DFT results

At the RPBE on rescaled PBEsol geometries level, cleavage through a sheet of Ni on Co sites in the (0001) plane of Co in P63/mmc (4.78 Ni per nm² or 1 per 4 primitive cells of the plane, neutral cell, cut between atomic planes 1.98 Å apart) (remark: not checked against measurements) shows a change in rigid work of separation per Ni atom relative to the pure crystal of -0.08 eV, a maximum traction under rigid separation (estimated at the PBEsol peak-traction opening) of 28.7 GPa and a relative change in peak traction with respect to the pure crystal, estimated at the PBEsol peak opening of -0.7 %.